DFT results

SiO$_{2}$ (amorphous, OH surface density 4.1/nm²), etch step (*O)3Si(OH) + H2O(g) + H2O(g) → (*O)2Si(OH)2 + *OH + H2O(g) (H2O breaking the Si-O back bond, with a second H2O as the proton's relay), surface Si with pre-reaction bonds to O of 1.60, 1.63, 1.64 and 1.64 Å, of which the 1.64 Å one breaks, lateral cell area 1.45 nm² by r2SCAN+rVV10 (remark: one patch of a glass that a learned potential made; one site of one small amorphous model; the surface is metastable, as it has a lower form) -> Si-O distance at the transition state (a bond that the reaction forms) 1.75 Å, O-H distance at the transition state (a bond that the reaction forms, shorter of two) 1.07 Å, O-H distance at the transition state (a bond that the reaction forms, longer of two) 1.35 Å, O-H distance at the transition state (a bond that the reaction breaks, shorter of two) 1.10 Å, O-H distance at the transition state (a bond that the reaction breaks, longer of two) 1.42 Å, scissile Si–O bond length in the transition structure 1.84 angstrom
Si(110) with a single fluorine atom chemisorbed on each first-layer silicon atom, etch step (*Si)(*SiF)2SiF + H2O(g) + H2O(g) → (*Si)(*SiF)2Si(OH) + HF(g) + H2O(g) (H2O replacing F, with a second H2O as the proton's relay), 1.25 nm² supercell by r2SCAN+rVV10 -> Si-O distance at the transition state (a bond that the reaction forms) 1.70 Å, O-H distance at the transition state (a bond that the reaction forms) 1.00 Å, F-H distance at the transition state (a bond that the reaction forms) 1.22 Å, O-H distance at the transition state (a bond that the reaction breaks, shorter of two) 1.14 Å, O-H distance at the transition state (a bond that the reaction breaks, longer of two) 1.68 Å, scissile Si–F bond length in the transition structure 2.10 angstrom
(2×1)-reconstructed Si$_{0.5}$Ge$_{0.5}$(100) surface with each dimer atom terminated by one hydrogen atom, etch step (*Ge)(*Si)Si(OH)2 + H2O(g) → (*Ge)Si(OH)3 + *SiH (H2O breaking the Si-Si back bond; once the site has reacted with 1 H2O), at the Si that starts bonded to O at 1.64, O at 1.65, Si at 2.36 and Ge at 2.41 Å, whose 2.36 Å bond breaks, 1.22 nm² cell by r2SCAN+rVV10 (remark: one random arrangement of the alloy) -> Si-O distance at the transition state (a bond that the reaction forms) 1.81 Å, Si-H distance at the transition state (a bond that the reaction forms) 2.31 Å, scissile O–H bond length in the transition structure 0.99 angstrom, scissile Si–Si bond length in the transition-state geometry 3.18 angstrom
a-Si$_{3}$N$_{4}$ with 4.3 NH$_{2}$/nm² and 4.3 NH/nm², etch step (*N)2SiF2 + H2O(g) → (*N)SiF2(OH) + *NH (H2O breaking the Si-N back bond; once the site has reacted with 1 HF; the site also has a dative bond to *NH), at the Si that starts bonded to F at 1.64, F at 1.68, N at 1.86, N at 1.96 and N at 1.97 Å, whose 1.96 Å bond breaks, 1.16 nm² cell by r2SCAN+rVV10 (remark: one patch of a glass that a learned potential made; one site of one small amorphous model; the saddle covers only a later part of the step; the surface is metastable, as it has a lower form) -> Si-O distance at the transition state (a bond that the reaction forms) 2.12 Å, N-H distance at the transition state (a bond that the reaction forms) 1.45 Å, scissile O–H bond length in the transition structure 1.11 angstrom, scissile Si–N bond length in the transition structure 2.69 angstrom, ν$_{imag}$(TS) (lower bound) 394 1/cm